Task: estimate the DFT-r2SCAN result for Al2GaIn2Sb5 in Cm.
Answer: formation energy -0.24 eV/atom

Task: estimate the PBE+D3(BJ) result for a freestanding sheet of Sb2SeTe2 in Pm (1 layer) (remark: doubtful).
Answer: electron affinity 4.41 eV